Simulation summary

Q: What does r²SCAN give for paracostibite (CoSSb)?
A: The optical permittivity ε_opt is 21.9, the ionic dielectric constant ε_ion is 5.03, the index of refraction (n) is 4.67, the linear birefringence is 0.463, the sub-bandgap reflectance is 0.419 and the electronic contribution to the polarizability is 10.5 Å³ per formula unit.